Simulation summary

Compound  Symmetry  System  Method  Remark  Result
InGaZnO4 (indium gallium zinc oxide)  P2/m, #10  interstitial Ge (Ge_i) diffusion, with its cations ordered, path: the lowest for long-range travel along one line, charge +2  HSE06  a rival form or path lies close; not checked against measurements  ΔP_min, lowest principal value of the transition-state elastic dipole tensor less the orientational average of the ground-state one (P > 0 for expansion) -0.1 eV; intermediate principal value of the saddle-point elastic dipole tensor relative to the orientation-averaged ground state (positive = expansive) 2.9 eV; largest principal value of the saddle-point elastic dipole tensor relative to the orientationally averaged ground-state dipole tensor (positive for lattice expansion) 9.0 eV
P42/nmc tetragonal ZrO2 containing 6.25% cerium on the metal sites  -  film constrained in plane to the (001) net of the polar phase, biaxially strained by -2%, own lowest-energy orientation, alloy modeled by one Zr30Ce2O64 SQS  PBEsol  not checked against measurements  mean optical dielectric constant 5.76
the gas-phase ion-pair formation e⁻ + MoF2Cl3 → MoF2Cl2⁺ + Cl⁻ + e⁻  -  -  CCSD(T)//ωB97X-D3(BJ)  not checked against measurements; some of this molecule's thresholds have a large triples correction  minimum energy thermochemically required for the reaction at 0 K 7.82 eV
reaction [Cu(H2O)4]⁺ + C2H4N4 ⇌ [Cu(C2H4N4)(H2O)2]⁺ + 2 H2O in water  -  ligand, in any protonation state: 3-amino-1,2,4-triazole  ωB97M-V/SMD//B3LYP-D4 with no outer waters  this method missed its lab check; the method's mean absolute error on like measurements is 8.1 log units  base-10 logarithm of the binding constant K at 25 °C 6.5; ΔG°_rxn(25 °C) -37.4 kJ/mol